Simulation summary

At the HSE06 level, a vacant O site near the boundary between HfO$_{2}$/SiO$_{2}$ and a Si$_{0.75}$Ge$_{0.25}$(001) layer constrained to the in-plane Si lattice constant (a-SiO$_{2}$, 1.3 Å from interface 1 = upper Si$_{0.75}$Ge$_{0.25}$(001) surface in contact with SiO$_{2}$, 2×Si coordination) (remark: one site in one model; one charge is only metastable; not converged with the cell's size; this method missed its lab check; includes rebonding) shows a mass-weighted displacement ΔQ between the charge states (+2/0) of 17.6 amu^½ Å. According to r²SCAN, C on Si's site next to C on Si's site in β-Si3N4 [P63/m] (net spin 1 μB at charge +1 and 0 μB at charge 0, in a metastable form at charge +1) (remark: the pair isn't bound at some charges) has a mass-weighted displacement ΔQ between the charge states (+1/0) of 1.09 amu^½ Å and a largest displacement of an atom between the charge states (+1/0) of 0.13 Å. At the HSE06 level, a carbon atom occupying an oxygen lattice site (C$_{\mathrm{O}}$) in hafnium(IV) oxide [Pca2$_{1}$, orthorhombic] (at the O site with 3 Hf neighbors (average distance 2.10 Å), spin moment 1 μB in the +1 charge state and 0 μB in the 0 charge state, with the +1 charge state in a metastable structure) shows a mass-weighted displacement ΔQ between the charge states (+1/0) of 3.09 amu^½ Å and a largest displacement of an atom between the charge states (+1/0) of 0.15 Å. According to HISS, substitutional boron paired with substitutional platinum (B$_{\mathrm{Si}}$–Pt$_{\mathrm{Si}}$) in diamond cubic elemental silicon (M$_{tot}$ = 1 μ_B at q = 0, M$_{tot}$ = 0 μ_B at q = -1) has a mass-weighted displacement ΔQ between the charge states (0/-1) of 1.17 amu^½ Å and a largest displacement of an atom between the charge states (0/-1) of 0.07 Å. At the HSE06 level, H_i in the interface region of HfO$_{2}$ on In-terminated InAs(001) (1.8 Å into the InAs from interface 1, the upper cation-terminated (001) face of InAs against HfO2, bonded to 1 O at charge +1, bonded to 1 In at charge -1) (remark: one site in one model; one charge is only metastable; its depth differs with its charge; this method missed its lab check; includes rebonding) shows a mass-weighted displacement ΔQ between the charge states (+1/-1) of 11.0 amu^½ Å. According to HSE06, Te on O's site in bixbyite In2O3 [Ia-3] (net spin 0 μB at charge +4 and 1 μB at charge +3) (remark: it has rearranged away from the named sites; one charge is never the lowest (negative U)) has a mass-weighted displacement ΔQ between the charge states (+4/+3) of 4.68 amu^½ Å and a largest displacement of an atom between the charge states (+4/+3) of 0.31 Å. At the r²SCAN level, a phosphorus atom occupying a germanium lattice site paired with a silicon vacancy defect (P$_{\mathrm{Ge}}$–v$_{\mathrm{Si}}$) in zinc blende Si$_{0.5}$Ge$_{0.5}$ (ordered alloy, total magnetic moment 0 μB for q = +1 and 1 μB for q = 0) (remark: one charge would lose its carrier to a band) shows a mass-weighted displacement ΔQ between the charge states (+1/0) of 3.09 amu^½ Å and a largest displacement of an atom between the charge states (+1/0) of 0.19 Å. At the HSE06 level, an O vacancy near the interface of Al2O3 on Ga-terminated GaAs(001) (5.9 Å into the amorphous Al2O3 from interface 2, the lower cation-terminated (001) face of GaAs against Al2O3, at a site bonded to 3 Al) (remark: one site in one model; a metastable level; this method missed its lab check; includes rebonding) shows a mass-weighted displacement ΔQ between the charge states (+1/0) of 10.5 amu^½ Å. According to r²SCAN, a scandium atom occupying a gallium lattice site paired with an interstitial fluorine atom (Sc$_{\mathrm{Ga}}$–F$_{\mathrm{i}}$) in hexagonal gallium mononitride (M$_{tot}$ = 0 μ_B at q = +1, M$_{tot}$ = 1 μ_B at q = 0) (remark: the same atoms are lower as another defect; one charge is never the lowest (negative U); one charge would lose its carrier to a band) has a mass-weighted displacement ΔQ between the charge states (+1/0) of 6.13 amu^½ Å and a largest displacement of an atom between the charge states (+1/0) of 1.21 Å. At the HSE06 level, an As-vacancy defect near the interface of pseudomorphically strained Al$_{0.25}$Ga$_{0.75}$As on GaAs(001) (d$_{int}$ = 2.1 Å in Al$_{0.25}$Ga$_{0.75}$As (interface #1), 1NN shell: 1 Al, 3 Ga) (remark: one site in one model; one charge is only metastable; this method missed its lab check) shows a mass-weighted displacement ΔQ between the charge states (+3/+1) of 13.1 amu^½ Å. According to r²SCAN, an indium atom occupying a zinc lattice site paired with an interstitial hydrogen atom (In$_{\mathrm{Zn}}$–H$_{\mathrm{i}}$) in zincite (zinc monoxide) (total magnetic moment 1 μB for q = +1 and 0 μB for q = 0, metastable configuration at q = +1) (remark: one charge is never the lowest (negative U); the pair isn't bound at some charges) has a mass-weighted displacement ΔQ between the charge states (+1/0) of 2.21 amu^½ Å and a largest displacement of an atom between the charge states (+1/0) of 0.17 Å. At the HSE06 level, a near-interface V_Ga at HfO$_{2}$/GaAs(110) (in GaAs, 5.0 Å off interface 2, lower face (110) of GaAs against HfO$_{2}$, bonded to 4 As) (remark: one site in one model; the defect moves or rebonds away from this site; this method missed its lab check; includes rebonding) shows a mass-weighted displacement ΔQ between the charge states (+1/-2) of 20.3 amu^½ Å.